First-principles data

| Compound | Case | Functional | Remark | Result |
|---|---|---|---|---|
| gaseous TaFCl3 | name: trichlorofluorotantalum | r²SCAN-D4//ωB97X-D3(BJ) | not checked against measurements | vertical ionization energy 7.77 eV; adiabatic ionization energy 7.11 eV; vertical electron affinity 1.13 eV; adiabatic electron affinity 1.76 eV; anion vertical detachment energy 2.63 eV |
| diamond cubic Si | F$_\text{i}$-Zn$_\text{Si}$ associate, charge +1, spin 1, about Cs symmetry, nucleus: Si with 3 Si at 2.32 to 2.34 Å and 1 Zn at 2.44 Å, with the most spin | DD-PBE0 on HSE06 geometries | the ground state is unsure; not fully relaxed; sensitive to the k-mesh | net spin on the atom (in its Voronoi cell) 0.215 electrons |
| pristine RuAl (110) facet | S atom (bonded to 2 Ru and Al of the surface) of adsorbed atomic S, coverage 1.00 per nm² | r²SCAN on r²SCAN+rVV10 geometries | - | Bader charge of S (ground state) -0.75 e; Bader charge of S (with the core hole, counting its charge) -0.63 e; adsorbate's gain of Bader electrons with the core hole (which overstates the charge transfer) 0.88 |
| a-InGaZnO (In:Ga:Zn = 2:1:1) | In atom (bonded to 5 O and 1 H; to 6 O without the defect; 2.18 Å from the defect) at an O vacancy holding one H (charge +1; as H on metal; the missing O was bonded to 3 In and 1 Zn; nearest metals In at 1.9 Å, In at 2.2 Å, In at 2.3 Å, Ga at 3.5 Å and Zn at 3.5 Å) | DFT (r2SCAN) | not checked against measurements; a learned potential made the glass; includes a lasting rearrangement of the glass; without the cell's charged background, about 0.2 eV higher per unit of positive charge; with the core hole its sign may differ | initial-state In 1s binding-energy shift (relative to its element's mean in the defect-free film) 0.00 eV; initial-state In 1s binding-energy shift (relative to the same atom without the defect) 0.29 eV |
| La-substituted wurtzite Al$_{0.67}$Sc$_{0.33}$N (16.7% cation-site substitution) | (0001) film at +2% biaxial strain, one quasi-random Al24Sc16La8N48 cell, uniform polarization reversal through the layered hexagonal structure | HSE06 on r²SCAN+rVV10 geometries | not checked against measurements | switching barrier 179.7 meV per formula unit |
| dried amorphous SiO2, with strained, exposed Si and 1.4 free OH per nm² | SiH3Cl adsorbed, 1.45 nm² cell, gas at 10 Pa | transition-state theory on r²SCAN+rVV10 | not checked against measurements; one patch of a glass that a learned potential made; the slab has a lower form | log10 of the equilibrium fractional coverage by the intact molecule, ignoring reactions (250 °C) -7.7 |
| noncentrosymmetric orthorhombic Pca2₁ polymorph of HfO$_2$ | (111) film at +2% biaxial strain, uniform polarization reversal through the tetragonal structure | DFT (r2SCAN) | not checked against measurements; the tetragonal structure is no minimum here, so the path may pass by others | switching barrier 67.2 meV per formula unit; spontaneous polarization (half the charge switched along c) 46.3 μC/cm² |
| C-for-Se substitution in a freestanding 1T-phase PtSe$_2$ monolayer | - | dielectric-dependent range-separated hybrid r²SCAN | such values missed their lab check | transition level above valence band (+1/0) 0.18 eV; transition level below conduction band (+1/0) 2.30 eV; transition level relative to the vacuum level (+1/0) -6.27 eV; transition level above valence band (0/-1) 2.15 eV; transition level below conduction band (0/-1) 0.33 eV; transition level relative to the vacuum level (0/-1) -4.29 eV |
| amorphous InGaZnO$_4$ with an areal OH density of 6.9 groups/nm² | reaction O-AlEt2* + H2O → O-AlEt(OH)* + C2H6 (co-reactant's ligand exchange; following O-H* + AlEt3 → O-AlEt2* + C2H6; the grafted Al is bonded to one O and one OH of the surface), 1.16 nm² cell | transition-state theory on rev-vdW-DF2//r²SCAN+rVV10 | r2SCAN+rVV10 missed its lab check on barriers; one patch of a glass that a learned potential made; the reference surface relaxed to a lower form | log10 of the rate constant of crossing the barrier in s⁻¹ (from the adsorbed state, 300 °C) 6.8; log10 of the rate constant of crossing the barrier in s⁻¹ (from the adsorbed state, 400 °C) 7.6 |
| single adatom of Ru on Cu(100) with one quarter of its top-layer sites taken by Ta | - | r²SCAN+rVV10 | not checked against measurements; the adatom is metastable, as it's lower once it enters or rearranges the surface; it may sink or react before it hops; the adatom is partly embedded, or the surface buckles under it; the added element's arrangement is assumed | hopping diffusion barrier in the easiest direction 0.692 eV; barrier for exchange with a surface atom 0.521 eV |
| the gas-phase ion-pair formation e⁻ + RhBr(CO)3 → RhBr(CO)2⁻ + CO⁺ + e⁻ | - | r²SCAN-D4//ωB97X-D3(BJ) | not checked against measurements | thermochemical threshold energy at 0 K 12.88 eV |
| interstitial-type H defect near the boundary of non-crystalline HfO$_2$ on non-crystalline In$_3$GaZn$_2$O$_8$ | 0.6 Å into the amorphous HfO2 from interface 1, bonded to 1 O at charge +1, bonded to 2 Hf + 1 Zn at charge -1 | HISS | one site in one model; one charge is only metastable; the same calculation in HSE06 missed its lab check | transition level above valence band of amorphous In3GaZn2O8 (+1/0) 5.48 eV; transition level above valence band of amorphous In3GaZn2O8 (+1/-1) 3.69 eV |
| conversion of the ring species cyclo[C(CHC)CH(O)CHCCHCH]* to cyclo[C(CHC)CH(O)CHCCCH]* with release of H* onto Ru(10$\bar{1}$1) | - | harmonic transition-state theory on optB88-vdW//rev-vdW-DF2 | the same calculation in rev-vdW-DF2 missed its lab check on barriers | log10 of the forward rate constant in s⁻¹ (200 °C) 6.6; log10 of the forward rate constant in s⁻¹ (300 °C) 7.8; log10 of the forward rate constant in s⁻¹ (400 °C) 8.6; log10 of the backward rate constant in s⁻¹ (300 °C, per site at unit coverages) 7.2 |
| NiAl(110) with 6.5 Cl per nm² on the terrace | etch step *AlCl + *Cl → AlCl2(g) (the Al is an adatom, and takes Cl from the terrace), 0.92 nm² cell | RPBE//r²SCAN+rVV10 | not checked against measurements; the open-shell product is less sure | overall barrier (largest rise from any state to a later one, desorption included) 1.99 eV |
| neutral loss of MoBr$_4$ from rearranged gaseous MoOBr$_4$⁺ yielding O⁺ | - | ωB97M-V//ωB97X-D3(BJ) | not checked against measurements | dissociation energy at 0 K 8.83 eV |
| a-InGaZnO (In:Ga:Zn = 3:1:1) | O atom (bonded to 4 In at 2.06 to 2.20 Å), defect-free, quenched sample 4 | HSE06 on r²SCAN geometries | such values missed their lab check; a learned potential made the glass | quadrupole coupling C_Q of ¹⁷O 1.37 MHz |